Crystal, Symmetry, Functional, Remark, Net magnetic moment [μB per atom], expt.
NaYbP2S6, P-1, vdW-DF-cx, -, 0.09, -
B20 FeGe, P213, revPBE+D3, -, 0.52, "saturation moment per atom = 0.5 μB (B20, bulk, field-saturated helimagnet)"
2-MnP4, P-1, vdW-DF2, -, 0.00, -
YCo3B2, No. 191, RPBE, -, 0.00, -
La4FeSb2Se10, No. 57, hybrid DFT (HSE06), in its own antiferromagnetic order, 0.00, -
CeCoIn5, No. 123, DFT-PBEsol, -, 0.11, -
tetragonal U3Si, -, rev-vdW-DF2, -, 0.00, -
hexagonal Ni2P, -, MS2, -, 0.00, -
Co2Si, No. 62, DFT (LDA), -, 0.09, -
Cr5Ge3, I4/mcm, DFT-PBE, in its own antiferromagnetic order, 0.00, -
B2 LuIr, Pm-3m, HSE06+D3, -, 0.00, -
V4O7, P-1, BLYP, -, 0.55, -